Compound & Space group & System & Functional & Remark & ⁷³Ge isotropic HF parameter a [MHz] & ⁷³Ge anisotropic hf coupling A$_{aniso}$ (A∥ = A$_{iso}$ + 2A_aniso) [MHz] \\
\hline
α-germanium & - & substitutional Mn dopant (MnGe), at the measured lattice, charge -2, spin 5/2, about Td symmetry, nucleus: Ge with 4 Ge at 2.44 to 2.45 Å, 8.0 Å from the atom with the most spin, mean of 12 alike & HSE & the isotropic part lacks core polarization & -0.60 & -0.03 \\
α-quartz germanium dioxide & P3$_1$21 & Y–F complex (YGe–FO), charge +1, spin 1/2, about C1 symmetry, nucleus: Ge with 4 O at 1.73 to 1.74 Å, 4.41 Å from the atom with the most spin & r2SCAN on HSE06 geometries & the isotropic part lacks core polarization & 1.02 & -0.02 \\